According to HSE06 on r²SCAN geometries, a Ga atom (bonded to 4 O at 1.78 to 1.94 Å) in amorphous InGaZnO4 (cooled at 270 K/ps) (defect-free, quenched sample 3) (remark: such values missed their lab check; a learned potential made the glass) has a ⁷¹Ga quadrupolar coupling constant C_Q of -26.2 MHz.